First-principles data

| Formula | Symmetry | System | Method | Remark | net magnetic moment μ [Bohr magnetons per atom] |
|---|---|---|---|---|---|
| Co1 Fe3 Mn1 | Imm2 | (1 0 0) facet, 3.6 Å thin film | HISS | - | 3.0 |
| Fe3 V1 | Fmmm | - | r²SCAN | doubtful | 1.4 |
| Al1 Mn3 V2 | P4/mmm | - | WC | doubtful | 0.5 |
| Au1 Fe1 Pt2 | P4/mmm | (1 1 0) facet, 3.9 Å thin film | v2-sregTM | - | 1.0 |
| Mg4 Ni1 O5 | C2/m | (1 0 0) facet, 8.6 Å thin film | HISS | - | 0.2 |
| FePt2Ga | I4/mmm | - | PBEsol+SOC | - | 0.8 |
| Co2 Ni3 Pt2 | P-1 | - | GGA-PBEsol | - | 0.9 |
| IrCo4Ni3 | P3m1 | - | HSE12s | doubtful: the run may have ended in a false, metastable or unconverged electronic or spin state | 1.5 |